Computed values

Task: estimate the r2SCAN+rVV10 result for K₃Cu₃Ta₂S₈ (space group C2/c, No. 15).
Answer: distance to the next valence band 0.00 eV

Q: What does r2SCAN+rVV10 shifted to the HSE06 gap give for Tl₃NdY₂Se₆ (space group C2/m, No. 12)?
A: The refractive index at long wavelengths is 2.72, the electronic permittivity is 7.43, the refractive index at 589 nm is 2.98, the birefringence at long wavelengths is 0.081, the birefringence at 589 nm is 0.106 and the onset of direct absorption at 1 per μm is 2.78 eV.

Task: estimate the r2SCAN result for Li2U3O7(PO4)2 (space group I41/amd).
Answer: calculated least direct gap with spin-orbit coupling 2.34 eV

Q: What does r2SCAN give for V4C2SbS (space group P-6m2)?
A: The log moment slope with log volume is 7.46 and the hydrostatic bulk modulus is 150 GPa.